HSEsol run on Ga8AsSb7 (space group P2), neutral As on the Ga site (site 2 of 4), 32-atom supercell finished: computed largest gap near EF = 0.205 eV, computed ε(lowest unoccupied) − ε(highest occupied) = 0.205 eV
TM run on Cu2CoAlTi (space group Cmcm) (remark: doubtful: it includes the strain energy of another functional's geometry) finished: alloy formation enthalpy from the I4/mmm parent compounds Ti2CoCu2 and Al2CoCu2 = -110.4 meV per atom
vdW-DF2 run on Sn3TeSe8, free-standing 2D crystal finished: ionization energy = 6.2 eV
PBEsol+DMFT run on Ti4CoAl3 (space group Cm) finished: max. long-lived d moment (PM state) = 0.241 Bohr magnetons, maximum equal-time d-shell moment = 1.674 Bohr magnetons, quasiparticle mass enhancement 1/Z = 1.266
rVV10 run on hexagonal GaTe, Sc replacing Ga, 1 in every 16 substituted finished: electronic DOS in a window of about ±0.4 eV centered on the Fermi energy = 0.054 states/eV per atom
r²SCAN run on CdZnSe2 (space group R3m), (11-20) surface, 6.2 Å film finished: E_vac − E_CBM = 3.9 eV
HSE06 run on Li4ZnN2 (space group R-3m) finished: formation enthalpy = -0.4 eV atom⁻¹
r²SCAN run on Mo8W2Ta (space group C2/m), (110) surface plane, 4.1 Å slab finished: electron work function = 4.1 eV
PET-OMat-S (machine-learned potential) run on Cd3MgS2Te2 (space group Cm) finished: compression modulus = 42 GPa
SevenNet-l3i5 (machine-learned potential) run on K2MgGeS4 (space group C2), (100) surface, 10.6 Å film finished: specific surface energy = 0.2 J/m²
HSE06 run on Ga2InB2As5 (space group Cm) finished: computed ε(lowest unoccupied) − ε(highest occupied) = 0.179 eV
HSE06 run on Sn2Ge5Si (space group Pm), neutral Ge vacancy (site 5 of 5), 32-atom cell, from the pure elements (remark: doubtful: it includes the strain energy of another functional's geometry) finished: defect formation enthalpy ΔHf = 2.7 eV